DFT results

Calculations on Ag$_{6}$ZnSn [No. 25] with DFT (r2SCAN) yield a total magnetic moment per atom of 0.0 Bohr magnetons per atom.
With r²SCAN+U, we obtain for Cu$_{2}$Mg$_{3}$(AsO$_{4}$)$_{4}$ [No. 1] a total magnetic moment per atom of 0.0 Bohr magnetons per atom.
Calculations on YMoO$_{3}$ [No. 62] with DFT (r2SCAN) yield a total magnetic moment per atom of 0.0 Bohr magnetons per atom.
Calculations on In$_{2}$GaAs$_{3}$ [No. 119] with DFT (r2SCAN) yield a total magnetic moment per atom of 0.0 Bohr magnetons per atom.
Calculations on BaTaO$_{3}$ [No. 221] with DFT (r2SCAN) yield a total magnetic moment per atom of 0.0 Bohr magnetons per atom.
Calculations on As$_{3}$Se$_{4}$ [No. 12] with r²SCAN+rVV10 yield a total magnetic moment per atom of 0.0 Bohr magnetons per atom.
With DFT (r2SCAN), we obtain for SrTa$_{2}$Ir$_{2}$ [No. 139] a total magnetic moment per atom of 0.0 Bohr magnetons per atom.
Calculations on Bi$_{6}$ZrO$_{12}$ [No. 1] with hybrid DFT (HSE06) yield a total magnetic moment per atom of 0.0 Bohr magnetons per atom.
With hybrid DFT (HSE06), we obtain for MgZn$_{2}$Te$_{3}$ [No. 9] a total magnetic moment per atom of 0.0 Bohr magnetons per atom.
Calculations on Cu$_{2}$ZnSiTeSe$_{3}$ [No. 1] with r²SCAN+rVV10 yield a total magnetic moment per atom of 0.0 Bohr magnetons per atom.
Calculations on Na5Ca3Sb2O10 [P1] with r²SCAN+U yield a total magnetic moment per atom of 0.0 Bohr magnetons per atom.
With vdW-DF-cx, we obtain for HfTe2 [P-3m1] a total magnetic moment per atom of 0.0 Bohr magnetons per atom.
With DFT (r2SCAN), we obtain for Dy$_{2}$Fe$_{14}$Al$_{3}$ [No. 160] (remark: 4f moments left out) a total magnetic moment per atom of 1.8 Bohr magnetons per atom.
Calculations on TlLuS$_{2}$ [No. 166] with r²SCAN+rVV10 yield a total magnetic moment per atom of 0.0 Bohr magnetons per atom.
Calculations on Mg$_{4}$ZnIn$_{3}$ [No. 123] with r²SCAN+rVV10 yield a total magnetic moment per atom of 0.0 Bohr magnetons per atom.
With DFT (r2SCAN), we obtain for CsScW$_{2}$O$_{8}$ [No. 164] a total magnetic moment per atom of 0.0 Bohr magnetons per atom.